DFT results

According to ωB97M-V//ωB97X-D3(BJ), MoCl₂(CO) → MoCl₂ + CO (gas phase) (remark: not checked against measurements; a ground state's spin is unsure) has a 0 K bond dissociation energy of 0.98 eV.
At the ωB97M-V//ωB97X-D3(BJ) level, the gas-phase dissociation Zn(OH)(acac) → Zn(OH) + acac (acac: acetylacetonato) (remark: not checked against measurements) shows a 0 K bond dissociation energy of 4.09 eV.
According to r2SCAN-D4//ωB97X-D3(BJ), the gas-phase dissociation n-C5H12 → nBu + CH3 (parent molecule: pentane) (remark: not checked against measurements) has a 0 K bond dissociation energy of 3.39 eV.
According to PBE0-D3(BJ)//ωB97X-D3(BJ), the SiH + F channel of gas-phase SiHF dissociation (remark: not checked against measurements) has a 0 K bond dissociation energy of 5.95 eV.
According to B2GP-PLYP-D3(BJ)//ωB97X-D3(BJ), the gas-phase dissociation Se(NH2) → Se + NH2 (remark: not checked against measurements) has a 0 K bond dissociation energy of 2.68 eV.
According to ωB97M-V//ωB97X-D3(BJ), the GaO + O channel of gas-phase GaO₂ dissociation (remark: not checked against measurements) has a 0 K bond dissociation energy of 2.94 eV.
At the PBE0-D3(BJ)//ωB97X-D3(BJ) level, the gas-phase dissociation Rh(Me-amd)(CO) → Rh(Me-amd) + CO (Me-amd: N,N'-dimethylacetamidinato) (remark: not checked against measurements; a ground state's spin is unsure) shows a 0 K bond dissociation energy of 2.55 eV.
At the CCSD(T)//ωB97X-D3(BJ) level, the TaI₂ + O channel of gas-phase TaOI₂ dissociation (remark: not checked against measurements; a ground state's spin is unsure) shows a 0 K bond dissociation energy of 8.20 eV.